DFT results

Calculations on Ta4NiIr7 [C2/m] with PBEsol yield a near-Fermi-level density of states (DOS, window half-width ≈ 0.4 eV) of 0.582 states/eV per atom. Calculations on Co5PtCu6 [P-62m] with PBEsol yield a mean atomic volume of 11 Å^3/atom.